First-principles data

formula & space group & case & theory & result \\
\hline
C18H14N4O2S & P-1 & - & r²SCAN+rVV10 & 2p orbital population per N atom (occupied states) 2.9; DOS-weighted average of E − E$_{VBM}$ over occupied N 2p states -5.10 eV; 3p orbital population per S atom (occupied states) 3.8; DOS-weighted average of E − E$_{VBM}$ over occupied S 3p states -3.36 eV \\
MoRu3 & Pmmn & - & DFT-r2SCAN & volume-normalised absorption cross-section of a small spherical particle in water over 400–700 nm 6.4 μm²/μm³; volume-normalised absorption cross-section of a small spherical particle in water over 700–1350 nm 2.8 μm²/μm³ \\
Ta$_3$H$_2$ & C2/m & - & DFT-r2SCAN & average Ta Bader charge 0.49 e; average H Bader charge -0.74 e \\
CmAt$_3$ & R$\bar{3}$ & - & r²SCAN+rVV10 & hole effective mass m$_h$* in the (001) plane 2.0 m_e; c-axis hole mass m$_h$,c 0.50 m_e \\
Tl$_2$SnI$_4$ & Cmmm & - & r²SCAN+rVV10 & atomic volume 46 A^3/atom \\
Nd$_3$WO$_6$(BO$_3$) & P6$_3$ & - & r²SCAN shifted to the HSE06 gap & refractive index extrapolated to infinite wavelength 2.02; ε$_{inf}$ 4.06; optical constant n at 589 nm 2.06; birefringence in the long-wavelength limit 0.032; optical birefringence at 589 nm 0.038; Abbe value 36 \\
AgCo(SeO$_3$)$_2$ & Pna2$_1$ & - & r²SCAN+U & atomic volume 13 A^3/atom \\
Pb$_2$MnAlO$_2$(BO$_3$)$_2$ & P2$_1$/c & - & r²SCAN+U & 3p orbital population per Al atom (occupied states) 0.7; DOS-weighted average of E − E$_{VBM}$ over occupied Al 3p states -5.63 eV; 2p orbital population per B atom (occupied states) 1.1; DOS-weighted average of E − E$_{VBM}$ over occupied B 2p states -5.63 eV; 2p orbital population per O atom (occupied states) 5.0; DOS-weighted average of E − E$_{VBM}$ over occupied O 2p states -4.01 eV \\
Zn3(HPO4)(SeO3)2·H2O & P-1 & - & DFT-r2SCAN & elastic constant C$_{44}$ 25.5 GPa; elastic constant C$_{55}$ 25.9 GPa; elastic constant C$_{66}$ 32.0 GPa; elastic constant C$_{14}$ -1.5 GPa; elastic constant C$_{15}$ -2.5 GPa; elastic constant C$_{16}$ 2.2 GPa \\
LaNi5Sn2 & Immm & 119Sn Mössbauer spectrum & DFT-r2SCAN & isomeric shift of Sn referred to CaSnO$_3$ or SnO$_2$ 1.70 mm/s; Sn quadrupole splitting 1.10 mm/s; V$_{zz}$ at the Sn nucleus -13.1 ×10²¹ V/m²; EFG asymmetry parameter η at the Sn site 0.30 \\
BiInAl$_2$S$_6$ & C2/c & - & DFT-r2SCAN & elastic constant C$_{44}$ 33.8 GPa; elastic constant C$_{55}$ 31.4 GPa; elastic constant C$_{66}$ 22.3 GPa; elastic constant C$_{15}$ 1.4 GPa; elastic constant C$_{25}$ 2.4 GPa; elastic constant C$_{35}$ -7.3 GPa \\
TlU(PO$_4$)$_2$ & P$\bar{3}$m1 & - & r²SCAN+U & absolute value of the spin moment μ$_S$ at the U site (SOC included) 0.82 μB; net μ$_{spin}$ (SOC) 0.93 μB per formula unit \\
Zn$_{17}$In$_2$ & R$\bar{3}$m & - & DFT-r2SCAN & free-carrier plasma frequency 6.97 eV; r.m.s. Fermi speed 10.3 ×10⁵ m/s; electrical resistivity times electron MFP 11.0 ×10⁻¹⁶ Ω m²; min. plasma freq. 6.42 eV; maximum plasma energy ħω_p 7.23 eV; resistivity scaling figure of merit ρλ for the best axis 10.4 ×10⁻¹⁶ Ω m² \\
V2O5 & Pbam & - & DFT-r2SCAN & elastic constant C$_{44}$ 40.8 GPa; elastic constant C$_{55}$ 8.8 GPa; elastic constant C$_{66}$ 42.6 GPa \\
RbBCl$_3$ & Pnnm & - & r²SCAN+rVV10 & B NQCC (absolute value) 2.46 MHz; maximum boron nuclear quadrupole resonance (NQR) frequency 1.23 MHz \\
LaScTe$_3$ & Pnma & - & r²SCAN+rVV10 & density-of-states mass of conduction electrons 1.9 m_e; CB effective density of states at 300 K 6.6e+19 per cm³; gap to the next-higher conduction band 0.00 eV; hole effective mass 0.34 m_e; density of states effective mass of holes 0.37 m_e; N$_v$ at 300 K 5.7e+18 per cm³ \\
B2 cadmium(II) oxide & - & - & DFT-r2SCAN & interband contribution to ε$_2$ at 0.5 eV 0.21; interband contribution to ε$_2$ at 0.75 eV 0.03; interband contribution to ε$_2$ at 1 eV 0.21; interband contribution to ε$_2$ at 1.25 eV 2.6; interband contribution to ε$_2$ at 1.5 eV 3.0; interband contribution to ε$_2$ at 2 eV 3.3 \\
Ba$_3$AsOCl & P2$_1$/m & - & r²SCAN+rVV10 & ΔE$_f$ -2.2 eV per atom \\
ScZrGa2 & Amm2 & - & DFT-r2SCAN & unscreened free-carrier plasma energy ħω_p 3.53 eV; minimum unscreened plasma energy over polarizations 2.43 eV; position of the lowest plasmon resonance 15.19 eV; fraction of incident sunlight absorbed by an opaque specimen 49 %; T$_{lum}$ (film thickness 10 nm) 36 %; hyperbolic window width 0.00 eV \\
C$_{30}$H$_{30}$N$_8$O$_6$ & P$\bar{1}$ & - & DFT-HSE06 & calculated band gap 3.5 eV \\
Ca$_2$BiIrO$_8$ & Cmmm & - & DFT-r2SCAN & m$_e$* along b 2.3 m_e; a-axis electron effective mass 2.6 m_e; m$_e$* along c 4.1 m_e \\
AgW$_6$Te$_6$ & C2/m & - & r²SCAN+rVV10 & 5p orbital population per Te atom (occupied states) 4.3; E$_F$-referenced center of mass of the occupied Te 5p partial DOS -3.00 eV \\
CaAu2O4 & I41/a & - & DFT-r2SCAN & K$_0$ 114 GPa \\
ScRuCuAl & Pmmm & - & DFT-r2SCAN & 3d orbital population per Sc atom (occupied states) 1.9; E$_F$-referenced center of mass of the occupied Sc 3d partial DOS -2.58 eV; 4d orbital population per Ru atom (occupied states) 7.6; E$_F$-referenced center of mass of the occupied Ru 4d partial DOS -2.34 eV; 3d orbital population per Cu atom (occupied states) 9.7; E$_F$-referenced center of mass of the occupied Cu 3d partial DOS -3.70 eV \\